Crystal, Symmetry, System, observed, Theory, Result
RbCd2BO3BrCl, R3, -, -, PBEsol, lowest zone-center optical phonon frequency (negative if imaginary) 25.98 cm⁻¹
AlSiP, "P3m1, #156", uniaxial strain ε = -4.5% along [0001], -, PET-OMAD-S (machine-learned potential), cell volume per atom 19.9 Å³ per atom
barium strontium copper germanide BaSrCuGe, "R3m, #160", -, -, PBEsol, electrical resistivity at 300 K 81.8 uOhm cm
BN, P-6m2, -, "BN (phase not stated): cohesive energy = 306.13 kcal/mol (single crystal, 0 K)", AFQMC, atomization energy per atom 6.768 eV/atom